First-principles data

Compound; Symmetry; Theory; Remark; Result
Bi4O4Se3; #38; r2SCAN+rVV10; -; E_form -0.96 eV atom⁻¹
Sm3NiSi2; #62; r²SCAN; "4f moments left out; the magnetic order is undecided"; "maximum local magnetic moment 0.10 μ_B; magnetic polarization J 0.08 T; absolute spin polarisation at the Fermi level 42 %"